{"compound": "a-In–Ga–Zn–O with cation ratio In:Ga:Zn = 2:1:3", "system": "O atom (bonded to 2 In and 1 Zn; 3.08 Å from the defect) at an O vacancy (charge 0; the missing O was bonded to 2 In and 1 Zn; nearest metals In at 1.7 Å, In at 2.2 Å, Zn at 2.4 Å, In at 3.0 Å and In at 3.1 Å)", "method": "r²SCAN", "remark": "such values missed their lab check; a learned potential made the glass", "¹⁷O NMR quadrupolar coupling parameter C_Q [MHz]": 3.76, "η (EFG)": 0.70}
{"compound": "amorphous InZnO_x (In/Zn = 2/1)", "system": "O atom (bonded to 3 In and 1 Zn; 3.60 Å from the defect) at interstitial H (charge +1; as a hydroxyl; nearest metals Zn at 2.5 Å, In at 2.6 Å, In at 2.6 Å, Zn at 2.7 Å and In at 2.8 Å)", "method": "HSE06 on r²SCAN geometries", "remark": "such values missed their lab check; a learned potential made the glass", "¹⁷O NMR quadrupolar coupling parameter C_Q [MHz]": 2.93}
{"compound": "a-In–Ga–Zn–O with cation ratio In:Ga:Zn = 1:2:1", "system": "O atom (bonded to 3 In and 1 Ga; 3.01 Å from the defect) at an O vacancy (charge 0; the missing O was bonded to 1 In, 1 Ga and 1 Zn; nearest metals Ga at 1.7 Å, In at 1.8 Å, Zn at 1.9 Å, Ga at 3.7 Å and In at 4.0 Å)", "method": "HSE06 on r²SCAN geometries", "remark": "such values missed their lab check; a learned potential made the glass", "¹⁷O NMR quadrupolar coupling parameter C_Q [MHz]": -2.91}
{"compound": "a-In–Ga–Zn–O with cation ratio In:Ga:Zn = 2:1:2", "system": "O atom (bonded to 1 In, 1 Ga and 1 Zn; 3.21 Å from the defect) at an O vacancy (charge 0; the missing O was bonded to 1 In, 1 Ga and 1 Zn; nearest metals Ga at 1.6 Å, In at 1.6 Å, Zn at 2.0 Å, In at 3.3 Å and Zn at 3.4 Å)", "method": "HSE06 on r²SCAN geometries", "remark": "such values missed their lab check; a learned potential made the glass", "¹⁷O NMR quadrupolar coupling parameter C_Q [MHz]": 4.66}
{"compound": "amorphous InGaO_x (In/Ga = 1/1)", "system": "O atom (bonded to 5 In; 3.68 Å from the defect) at an O vacancy (charge +2; the missing O was bonded to 2 In and 2 Ga; nearest metals Ga at 2.0 Å, Ga at 2.1 Å, In at 2.4 Å, In at 2.5 Å and Ga at 3.2 Å)", "method": "HSE06 on r²SCAN geometries", "remark": "such values missed their lab check; a learned potential made the glass", "¹⁷O NMR quadrupolar coupling parameter C_Q [MHz]": 2.51}
{"compound": "amorphous In-Ga oxide (In:Ga = 2:1)", "system": "O atom (bonded to 2 In and 2 Ga at 1.88 to 2.27 Å), defect-free, quenched sample 5", "method": "LAK on r²SCAN geometries", "remark": "such values missed their lab check; a learned potential made the glass", "¹⁷O NMR quadrupolar coupling parameter C_Q [MHz]": 1.38}
{"compound": "a-In–Ga–Zn–O with cation ratio In:Ga:Zn = 1:1:2", "system": "O atom (bonded to 1 In, 1 Ga and 2 Zn; 2.59 Å from the defect) at interstitial H (charge +1; as a hydroxyl; nearest metals Zn at 2.4 Å, In at 2.6 Å, In at 2.7 Å, Zn at 2.9 Å and Zn at 3.0 Å)", "method": "r²SCAN", "remark": "such values missed their lab check; a learned potential made the glass", "¹⁷O NMR quadrupolar coupling parameter C_Q [MHz]": 1.94, "η (EFG)": 0.86}
{"compound": "amorphous Ga-Zn oxide (Ga:Zn = 1:1)", "system": "O atom (bonded to 1 Ga and 2 Zn; 1.64 Å from the defect) at interstitial H (charge -1; as a hydroxyl; nearest metals Zn at 2.3 Å, Zn at 2.5 Å, Zn at 2.6 Å, Zn at 2.6 Å and Ga at 2.8 Å)", "method": "LAK on r²SCAN geometries", "remark": "such values missed their lab check; a learned potential made the glass; metals trap two of the electrons", "¹⁷O NMR quadrupolar coupling parameter C_Q [MHz]": 3.32}
{"compound": "amorphous Ga-Zn oxide (Ga:Zn = 5:1)", "system": "O atom (of a hydroxyl; neighbours Ga at 1.91 Å (which has 4 O), Zn at 1.98 Å (4 O), Zn at 2.24 Å (5 O); H at 1.005 Å; 1.01 Å from the defect) at an O vacancy holding two H (charge +2; as one H on metal and a hydroxyl; the missing O was bonded to 3 Ga; nearest metals Ga at 1.8 Å, Ga at 1.8 Å, Ga at 2.5 Å, Ga at 3.3 Å and Ga at 3.4 Å)", "method": "LAK on r²SCAN geometries", "remark": "such values missed their lab check; a learned potential made the glass", "¹⁷O NMR quadrupolar coupling parameter C_Q [MHz]": -3.67, "η (EFG)": 0.75}
{"compound": "a-In–Ga–Zn–O with cation ratio In:Ga:Zn = 3:2:1", "system": "O atom (bonded to 2 In and 1 Zn; to 2 In and 2 Zn without the defect; 1.91 Å from the defect) at an O vacancy (charge +2; the missing O was bonded to 2 In and 1 Ga; nearest metals Ga at 2.3 Å, In at 2.5 Å, In at 2.6 Å, Zn at 2.9 Å and In at 3.1 Å)", "method": "r²SCAN", "remark": "such values missed their lab check; a learned potential made the glass; the sign means little, as η is near 1", "¹⁷O NMR quadrupolar coupling parameter C_Q [MHz]": -4.96, "η (EFG)": 0.98}
{"compound": "amorphous In-Ga-Zn oxide (In:Ga:Zn = 2:3:1)", "system": "O atom (bonded to 2 In and 1 Zn; 2.89 Å from the defect) at an O vacancy holding one H (charge +1; as H on metal; the missing O was bonded to 2 Ga and 1 Zn; nearest metals Ga at 1.7 Å, Zn at 2.2 Å, Ga at 2.2 Å, Zn at 2.8 Å and Ga at 3.2 Å)", "method": "r²SCAN", "remark": "such values missed their lab check; a learned potential made the glass; includes a lasting rearrangement of the glass", "¹⁷O NMR quadrupolar coupling parameter C_Q [MHz]": 6.41, "η (EFG)": 0.53}
{"compound": "amorphous InZnO_x (In/Zn = 5/1)", "system": "O atom (bonded to 3 In and 1 Zn at 2.04 to 2.28 Å), non-defective cell, melt-quench realization 7", "method": "r²SCAN with semicore states", "remark": "such values missed their lab check; a learned potential made the glass; the sign means little, as η is near 1", "¹⁷O NMR quadrupolar coupling parameter C_Q [MHz]": -3.34}
{"compound": "amorphous In-Ga-Zn oxide (In:Ga:Zn = 10:1:1)", "system": "O atom (bonded to 4 In; 2.93 Å from the defect) at an O vacancy holding one H (charge +1; as H on metal; the missing O was bonded to 4 In; nearest metals In at 2.1 Å, In at 2.1 Å, In at 2.5 Å, In at 2.9 Å and Zn at 3.7 Å)", "method": "LAK on r²SCAN geometries", "remark": "such values missed their lab check; a learned potential made the glass", "¹⁷O NMR quadrupolar coupling parameter C_Q [MHz]": 2.18}
{"compound": "amorphous InZnO_x (In/Zn = 1/5)", "system": "O atom (bonded to 4 Zn; 2.97 Å from the defect) (the higher in coupling of 2 such) at an O vacancy holding one H (charge +1; as H on metal; the missing O was bonded to 4 Zn; nearest metals Zn at 1.9 Å, Zn at 2.0 Å, Zn at 2.0 Å, Zn at 2.6 Å and In at 3.0 Å)", "method": "HSE06 on r²SCAN geometries", "remark": "such values missed their lab check; a learned potential made the glass", "¹⁷O NMR quadrupolar coupling parameter C_Q [MHz]": 1.28}
{"compound": "a-In–Ga–Zn–O with cation ratio In:Ga:Zn = 1:3:2", "system": "O atom (bonded to 1 In, 1 Ga and 1 Zn; 3.76 Å from the defect) at interstitial H (charge +1; as a hydroxyl; nearest metals Ga at 2.4 Å, Zn at 2.6 Å, In at 3.0 Å, Ga at 3.1 Å and Zn at 3.3 Å)", "method": "HSE06 on r²SCAN geometries", "remark": "such values missed their lab check; a learned potential made the glass", "¹⁷O NMR quadrupolar coupling parameter C_Q [MHz]": 6.16}
{"compound": "amorphous Ga2O3", "system": "O atom (bonded to 3 Ga; 3.88 Å from the defect) at an O vacancy (charge +2; the missing O was bonded to 3 Ga; nearest metals Ga at 1.8 Å, Ga at 2.1 Å, Ga at 2.4 Å, Ga at 2.8 Å and Ga at 3.3 Å)", "method": "LAK on r²SCAN geometries", "remark": "such values missed their lab check; a learned potential made the glass; the structure isn't a minimum in HSE06; includes a lasting rearrangement of the glass", "¹⁷O NMR quadrupolar coupling parameter C_Q [MHz]": 4.74}
{"compound": "amorphous In-Ga oxide (In:Ga = 1:5)", "system": "O atom (bonded to 3 Ga; 2.64 Å from the defect) at interstitial H (charge +1; as a hydroxyl; nearest metals Ga at 2.4 Å, Ga at 2.5 Å, Ga at 2.7 Å, Ga at 2.7 Å and In at 3.5 Å)", "method": "r²SCAN", "remark": "such values missed their lab check; a learned potential made the glass; includes a lasting rearrangement of the glass", "¹⁷O NMR quadrupolar coupling parameter C_Q [MHz]": 5.17, "η (EFG)": 0.31}
{"compound": "a-In–Ga–Zn–O with cation ratio In:Ga:Zn = 1:4:1", "system": "O atom (bonded to 3 Ga; 2.52 Å from the defect) at interstitial H (charge -1; as H on metal; nearest metals Ga at 1.7 Å, Zn at 1.8 Å, Ga at 2.8 Å, Ga at 3.0 Å and Ga at 3.1 Å)", "method": "LAK on r²SCAN geometries", "remark": "such values missed their lab check; a learned potential made the glass; usually not the lowest form at this charge", "¹⁷O NMR quadrupolar coupling parameter C_Q [MHz]": 5.40}
{"compound": "amorphous In-Zn oxide (In:Zn = 1:1)", "system": "O atom (bonded to 1 In and 3 Zn; 2.77 Å from the defect) at an O vacancy (charge +2; the missing O was bonded to 1 In and 2 Zn; nearest metals Zn at 2.1 Å, Zn at 2.1 Å, In at 2.5 Å, In at 3.4 Å and Zn at 3.5 Å)", "method": "r²SCAN", "remark": "such values missed their lab check; a learned potential made the glass", "¹⁷O NMR quadrupolar coupling parameter C_Q [MHz]": 2.12, "η (EFG)": 0.17}
{"compound": "amorphous In-Zn oxide (In:Zn = 1:2)", "system": "O atom (bonded to 2 In and 1 Zn; 3.20 Å from the defect) at an O vacancy (charge 0; the missing O was bonded to 1 In and 3 Zn; nearest metals Zn at 1.7 Å, In at 2.4 Å, Zn at 2.4 Å, Zn at 2.7 Å and Zn at 3.0 Å)", "method": "r²SCAN", "remark": "such values missed their lab check; a learned potential made the glass", "¹⁷O NMR quadrupolar coupling parameter C_Q [MHz]": 4.95, "η (EFG)": 0.48}
{"compound": "amorphous Ga-Zn oxide (Ga:Zn = 2:1)", "system": "O atom (bonded to 3 Ga; 2.97 Å from the defect) at an O vacancy holding two H (charge 0; as two H on metals; the missing O was bonded to 2 Ga and 2 Zn; nearest metals Ga at 2.2 Å, Ga at 2.4 Å, Zn at 2.5 Å, Zn at 2.6 Å and Ga at 3.6 Å)", "method": "LAK on r²SCAN geometries", "remark": "such values missed their lab check; a learned potential made the glass; the sign means little, as η is near 1", "¹⁷O NMR quadrupolar coupling parameter C_Q [MHz]": 4.42}
{"compound": "amorphous GaZnO_x (Ga/Zn = 1/2)", "system": "O atom (bonded to 2 Ga and 1 Zn; 3.22 Å from the defect) at an O vacancy holding one H (charge -1; as H on metal; the missing O was bonded to 1 Ga and 3 Zn; nearest metals Ga at 1.7 Å, Zn at 1.9 Å, Zn at 2.1 Å, Zn at 2.3 Å and Ga at 3.5 Å)", "method": "HSE06 on r²SCAN geometries", "remark": "such values missed their lab check; a learned potential made the glass; metals trap two of the electrons, and in HSE06 such forms are almost never as stable as charge +1", "¹⁷O NMR quadrupolar coupling parameter C_Q [MHz]": 4.34}
{"compound": "a-In–Ga–Zn–O with cation ratio In:Ga:Zn = 5:1:6", "system": "O atom (bonded to 2 In and 2 Ga at 1.87 to 2.40 Å), non-defective cell, melt-quench realization 6", "method": "r²SCAN with semicore states", "remark": "such values missed their lab check; a learned potential made the glass", "¹⁷O NMR quadrupolar coupling parameter C_Q [MHz]": 3.03}
{"compound": "amorphous In-Ga oxide (In:Ga = 3:1)", "system": "O atom (bonded to 4 In; 2.83 Å from the defect) at interstitial H (charge -1; as a hydroxyl; nearest metals Ga at 2.3 Å, In at 2.7 Å, In at 2.8 Å, In at 2.9 Å and In at 3.1 Å)", "method": "LAK on r²SCAN geometries", "remark": "such values missed their lab check; a learned potential made the glass; metals trap two of the electrons, and in HSE06 such forms are almost never as stable as charge +1; includes a lasting rearrangement of the glass", "¹⁷O NMR quadrupolar coupling parameter C_Q [MHz]": 2.40}